crystal; case; functional; remark; C 1s core ionization energy (relative to the vacuum level of the surface with no adsorbate, calibrated using one experimental peak) [eV]
α-cristobalite SiO2(101) with 4.9 single silanols per nm²; "C atom (in C7H9MgO3; bonded to O and 3 C) of the adsorbed product of the step O-Mg(EtCp)* + O3 → O-Mg(EtCpO3)* (earlier: Mg(EtCp)2 binds at O-H and loses EtCp as EtCpH), coverage 0.61 per nm²"; r2SCAN ΔSCF on r2SCAN+rVV10 geometries; "its lab check passed, but had no case like this; the product may have lower forms"; 291.24